First-principles data

ωB97M-V/SMD//B3LYP-D4 gives the third transition state in the aqueous cleavage of the Ge-Ge bond of GeH3-GeH3 (a cluster model of germanium) by F⁻ (3 further explicit waters, etchant at 1 mol/L, direct path with no adduct; at this point: H transfer) an IAO-derived charge of the germanium center of 0.82 e and a q$_{IAO}$(leaving Ge) of -0.08 e.

ωB97M-V/SMD//B3LYP-D4 gives the second intermediate in the aqueous cleavage of the Ge-Si bond of GeH(GeH3)(SiH3)-SiH3 (a cluster model of SiGe) by F⁻ (3 further explicit waters, etchant at 1 mol/L, direct path with no adduct; at this point: with the bond broken and a new group on the center) an IAO-derived charge of the germanium center of 0.54 e and a q$_{IAO}$(leaving Si) of -0.27 e.

ωB97M-V/SMD//B3LYP-D4 gives the second transition state in the aqueous cleavage of the Ge-Ge bond of GeH(OH)2-GeH3 (a cluster model of germanium) by water (3 further explicit waters, in pure water, direct path with no adduct; at this point: 2 H transfers) an IAO-derived charge of the germanium center of 1.49 e and a q$_{IAO}$(leaving Ge) of -0.12 e.

ωB97M-V/SMD//B3LYP-D4 predicts that the fourth transition state in the aqueous cleavage of the Ge-Sn bond of GeF3-SnH3 (a cluster model of GeSn) by HF2⁻ (3 further explicit waters, etchant at 1 mol/L, associative path; at this point: H transfer) has an IAO-derived charge of the germanium center of 1.98 e and a q$_{IAO}$(leaving Sn) of 0.11 e.

ωB97M-V/SMD//B3LYP-D4 gives the fourth transition state in the aqueous cleavage of the Ge-Si bond of GeH2(OH)-SiH3 (a cluster model of SiGe) by F⁻ (3 further explicit waters, etchant at 1 mol/L, associative path; at this point: H transfer) an IAO-derived charge of the germanium center of 1.20 e and a q$_{IAO}$(leaving Si) of -0.06 e.

ωB97M-V/SMD//B3LYP-D4 predicts that the second intermediate in the aqueous oxidation of the Ge-Si bond of Ge(SiH3)2F-SiH3 (a cluster model of SiGe) by HO2⁻ (3 further explicit waters, etchant at 1 mol/L, multistep oxidation; at this point: with the bond broken and nothing in its place) has an IAO-derived charge of the germanium center of -0.02 e and a q$_{IAO}$(leaving Si) of 1.01 e.

ωB97M-V/SMD//B3LYP-D4 gives the second transition state in the aqueous cleavage of the Ge-H bond of GeH(GeH3)2-H (a cluster model of germanium) by NH3 (3 further explicit waters, etchant at 1 mol/L, direct path with no adduct; at this point: 2 H transfers) an IAO-derived charge of the germanium center of 0.46 e and a q$_{IAO}$(leaving H) of -0.47 e.

ωB97M-V/SMD//B3LYP-D4 predicts that the intermediate formed during Ge–Sn scission of GeH$_3$-SnH$_3$ (GeSn model cluster) by OH⁻ in water (3 further explicit waters, etchant at 1 mol/L, direct path with no adduct; at this point: with the bond broken and a new group on the center) has an IAO-derived charge of the germanium center of 0.82 e, a q$_{IAO}$(leaving Sn) of -0.21 e and a Wiberg bond order (WBO) of the new germanium–oxygen bond of 0.74.

ωB97M-V/SMD//B3LYP-D4 predicts that the fifth transition state in the aqueous oxidation of the Ge-Si bond of Ge(OH)3-SiH3 (a cluster model of SiGe) by H2O2 (3 further explicit waters, etchant at 1 mol/L, multistep oxidation; at this point: Ge-O forms, O-O breaks and H transfer) has an IAO-derived charge of the germanium center of 0.99 e, a q$_{IAO}$(leaving Si) of 1.03 e and a Ge-O Wiberg bond order (forming bond) of 0.45.

ωB97M-V/SMD//B3LYP-D4 predicts that the third transition state in the aqueous cleavage of the Ge-Ge bond of GeH(GeH3)F-GeH3 (a cluster model of germanium) by HF (3 further explicit waters, etchant at 1 mol/L, associative path; at this point: 2 H transfers) has an IAO-derived charge of the germanium center of 1.14 e and a q$_{IAO}$(leaving Ge) of -0.36 e.